Simulation summary

When Cd at the Si position in fluorite-type NiSi₂ (site fraction 1/32) is calculated with r²SCAN+SOC (remark: doubtful), the substitution energy is 0.7 eV. We ran PET-MAD-S 1.6 (machine-learned potential) on Fr₆H₂BrF₃ (Cm) and found that its bulk elastic modulus is 16 GPa. We ran DFT-HSE06 on a neutral Fe vacancy in Fe2CoGa (P4/mmm) (32-atom cell) and found that its total magnetization of the cell is 56.69 Bohr magnetons and its max. atomic spin moment m_s is 3.127 Bohr magnetons. We ran PET-OMat-S (machine-learned potential) on Y2Co3Ge (P63/mmc) and found that its c44 is 35.83 GPa, its Poisson's ratio (Hill) is 0.320, its polycrystalline longitudinal elastic wave velocity v_l is 4.877 km/s, its transverse sound velocity v_t of the polycrystalline aggregate is 2.508 km/s and its Debye characteristic temperature from elastic data is 332.9 K.